{"formula": "the gas-phase dissociative ionization e⁻ + BMe2(NC4H8) → BMe2⁺ + NC4H8 + 2 e⁻", "case": "ligand: pyrrolidino", "xc": "ωB97M-V//ωB97X-D3(BJ)", "remark": "not checked against measurements", "0 K thermochemical limit for the reaction [eV]": 11.23}
{"formula": "the gas-phase dissociative electron attachment e⁻ + PCl2(OtBu) → PCl(OtBu)⁻ + Cl", "xc": "CCSD(T)//ωB97X-D3(BJ)", "remark": "not checked against measurements", "0 K thermochemical limit for the reaction [eV]": 2.30}
{"formula": "gas-phase dissociative electron attachment e⁻ + Sb(SMe)3 → Sb(SMe)2 + SMe⁻", "xc": "ωB97M-V//ωB97X-D3(BJ)", "remark": "not checked against measurements", "0 K thermochemical limit for the reaction [eV]": 0.62}
{"formula": "gas-phase dissociative ionization e⁻ + Te(NEt2)(OH) → Te(OH)⁺ + NEt2 + 2 e⁻", "xc": "PBE0-D3(BJ)//ωB97X-D3(BJ)", "remark": "not checked against measurements", "0 K thermochemical limit for the reaction [eV]": 10.47}
{"formula": "gas-phase ion-pair formation e⁻ + SiCl3(NEt2) → SiCl3⁻ + NEt2⁺ (rearranged) + e⁻", "xc": "CCSD(T)//ωB97X-D3(BJ)", "remark": "not checked against measurements", "0 K thermochemical limit for the reaction [eV]": 6.46}
{"formula": "gas-phase dissociative ionization of SnH₃[N(SiMe3)2] by electron impact into SnH₃⁺, neutral N(SiMe3)2 and 2 electrons", "case": "hmds: bis(trimethylsilyl)amido", "xc": "ωB97M-V//ωB97X-D3(BJ)", "remark": "not checked against measurements", "0 K thermochemical limit for the reaction [eV]": 10.98}
{"formula": "gas-phase dissociative electron attachment e⁻ + La(NH2)(OEt)2 → La(NH2)(OEt)⁻ + OEt", "xc": "CCSD(T)//ωB97X-D3(BJ)", "remark": "not checked against measurements; a structure keeps a stray imaginary mode", "0 K thermochemical limit for the reaction [eV]": 3.93}
{"formula": "gas-phase dissociative electron attachment e⁻ + Si(allyl)Cl3 → Si(allyl)Cl2⁻ + Cl", "xc": "B2GP-PLYP-D3(BJ)//ωB97X-D3(BJ)", "remark": "not checked against measurements", "0 K thermochemical limit for the reaction [eV]": 2.41}